Crystal & Symmetry & Case & Method & Result \\
\hline
monoclinic O7 Ta2 Zr1 & Cm, monoclinic & - & r²SCAN & total magnetic moment per atom 0.0 μ_B/atom \\
NiH6C4O6 & P21/c & - & r2SCAN+U+rVV10 & formation energy -0.9 eV/atom \\
triclinic ordered MoTe0.5S3.5 & P1, triclinic & - & r2SCAN+rVV10 & V/N 24 Å³ per atom \\
monoclinic B48 Li1 Mn3 Sc1 Si8 & Pm, monoclinic & - & r²SCAN & density ρ 2.83 g/cm3; signed distance to the hull of all other phases (positive above) 52 meV atom⁻¹; cohesive energy 5.84 eV/atom; total DOS at the Fermi energy 0.13 per eV per atom \\
rhombohedral Al1 Bi1 V3 & R3m, rhombohedral & - & r2SCAN+rVV10 & maximum atomic magnetic moment μ_max 2.00 Bohr magnetons; μ_0M_s 0.02 T; spin polarization ratio at the Fermi energy (absolute value) 59 % \\
LaBiOSeS & P4/nmm & (001) surface & r2SCAN+rVV10 & ionisation energy 5.5 eV \\
CsTaSe3 & P63/mmc & - & HSEsol & total magnetic moment per atom 0.0 μ_B/atom \\
monoclinic S4 Sb1 Ta1 & C2/m, monoclinic & - & r2SCAN+rVV10 & total magnetic moment per atom 0.0 μ_B/atom \\